Calculated properties

- gas-phase reaction AlH2(OiPr) → AlH2(OH) + propene: ωB97M(2)//PBE0-D3(BJ) (remark: not checked against measurements) reaction enthalpy ΔHr at T = 298 K 58.6 kJ mol⁻¹
- a shorted capacitor of polar (Pca21) Hf0.5Zr0.5O2 (001) between V-ended VN(111) electrodes, 8 cation planes thick, ordered alloy, rock-salt VN strained to fit the film, abrupt single-domain model, polarization counted from cubic fluorite, at the interface that the polarization points toward: r2SCAN+rVV10 (remark: not checked against measurements) N_contacts/A for Hf(film)–V(electrode) 12.6 per nm², length of the shortest contact between hafnium in the film and vanadium in the electrode 2.79 Å, average Hf(film)–V(electrode) contact distance 3.17 Å